Calculated properties

crystal, method, remark, result
ZnS(110)/In interface, r2SCAN, -, interfacial energy σ -0.0458 J/m2
fcc Au(110) grown on orthorhombic Ba₂ZnAs₂(010), r2SCAN+rVV10, -, minimum atom–atom distance between film and substrate 2.44 Å; interface dipole 2.52 eV
I-43d Y2C3(100) on Fd-3m ZnGa2O4(100), r2SCAN+rVV10 with HSE06 band edges, this method failed a lab check: a barrier's change between two metals on one substrate, electron Schottky barrier 0.0358 eV; hole Schottky barrier 4.38 eV
monolayer MgAl₂Se₄ stacked on monolayer WTeS, r2SCAN+rVV10 with HSE06 band edges, this method failed a lab check: barrier for holes, VBO (WTeS − MgAl₂Se₄) -0.643 eV
R-3 MgTiO3(0001) on R-3 Y6WO12(10-11), r2SCAN+rVV10, -, work per unit area to separate the interface into two free surfaces 2.37 J/m2; minimum atom–atom distance between film and substrate 1.87 Å; interface dipole -0.804 eV
Cmcm MgTi2O5(001) on P-3m1 MgI2(0001), r2SCAN+rVV10 with HSE06 band edges, -, VBO (MgTi₂O₅ − MgI₂) -0.994 eV; CBO (MgTi₂O₅ − MgI₂) -0.682 eV
"cubic GaSb(111)B/hexagonal WSe₂(0001) heterointerface, coincidence cell 2", r2SCAN+rVV10 with HSE06 band edges, -, VBO (GaSb − WSe₂) 0.992 eV; CBO (GaSb − WSe₂) 0.191 eV
hexagonal Ta₃AlC₂(0001) grown on hexagonal Ru(0001), r2SCAN+rVV10, -, work per unit area to separate the interface into two free surfaces 6.03 J/m2; minimum atom–atom distance between film and substrate 2.51 Å; contact potential difference (CPD) -0.0513 eV
"R-3m LiCoO2(10-14) on Pm-3m SrTiO3(110), fit 2", r2SCAN+rVV10, -, work per unit area to separate the interface into two free surfaces 0.866 J/m2; minimum atom–atom distance between film and substrate 1.89 Å; interface dipole 0.133 eV
Si(001)/Sc interface, r2SCAN, -, interfacial energy σ -2.00 J/m2
Mg0.25Zn0.75O/ZnO on In0.3125Al0.6875N(0001), HSE06 with spin–orbit coupling, -, CBO (ZnO − Mg₀.₂₅Zn₀.₇₅O) -0.369 eV; calculated energy gap of Mg₀.₂₅Zn₀.₇₅O 3.04 eV; calculated energy gap of ZnO 2.47 eV
monoclinic LaVO₄(001) grown on orthorhombic CaH₂(100), r2SCAN+rVV10, -, work per unit area to separate the interface into two free surfaces 1.07 J/m2; minimum atom–atom distance between film and substrate 2.26 Å; interface dipole 0.00102 eV
fcc Au(111)/InSe(0001) [P6₃/mmc], r2SCAN+rVV10 with HSE06 band edges, this method failed a lab check: a barrier's change between two metals on one substrate, electron Schottky barrier -0.0428 eV; hole Schottky barrier 1.16 eV
monoclinic CuAl(11-2) grown on rhombohedral RbYS₂(10-14), r2SCAN+rVV10, -, minimum atom–atom distance between film and substrate 2.31 Å; interface dipole 1.69 eV
P63/mmc Ti2AlN(0001) on Fm-3m TiN(100), r2SCAN+rVV10, -, work per unit area to separate the interface into two free surfaces 3.19 J/m2; minimum atom–atom distance between film and substrate 2.12 Å; contact potential difference (CPD) 2.03 eV
monolayer HfNI stacked on monolayer In2Se3-oct, HSE06 with r2SCAN's spin-orbit shift, "unreliable, as it has next to no gap", calculated energy gap of In₂Se₃-oct 1.50 eV; calculated energy gap of HfNI 1.37 eV